Task: estimate the PBEsol+DMFT result for hexagonal AlTaTi (P6_3/mmc, #194).
Answer: largest paramagnetic-state d-shell local moment at long times 0.043 Bohr magnetons, largest instantaneous d-electron local moment 1.633 Bohr magnetons and quasiparticle mass enhancement factor m*/mb 1.075

Q: What does r²SCAN give for a (100)-oriented tetragonal InRh2Zr2 surface (P4/mbm, #127) (3.7 Å thick film)?
A: The work function φ is 3.60 eV.

Task: estimate the r²SCAN result for hexagonal SnZr2 (P6_3/mmc, #194) (remark: doubtful).
Answer: average DOS within approximately ±0.2 eV of the Fermi level 0.296 states/eV per atom

Q: What does rMS-RPBEl give for C_Al^{×} (next to 6 Al and 6 Hf) in trigonal Al2NbHf3C2 (P3m1, #156) (32-atom supercell)?
A: The average DOS within approximately ±0.4 eV of the Fermi level is 0.347 states/eV per atom.

Task: estimate the HSE06 result for a (010)-oriented monoclinic Al2SrBa2As4 surface (C2/m, #12) (8.3 Å thick film).
Answer: calculated band gap 0.50 eV

Q: What does r²SCAN give for a (100) surface slab of NbNaK2Se4 (thickness ≈ 12 Å, indices referred to the ordered cell)?
A: The conduction band minimum below the vacuum level is 3.97 eV.

Task: estimate the r²SCAN result for Ta_Nb in hexagonal Nb2Ba4O9 (P6_3/m, #176) (1 out of 4) (remark: doubtful).
Answer: energy of substitution -0.65 eV

Q: What does HSE06 give for a (100)-oriented tetragonal InMgCa surface (P4/nmm, #129) (4.4 Å thick film)?
A: The work function φ is 3.29 eV.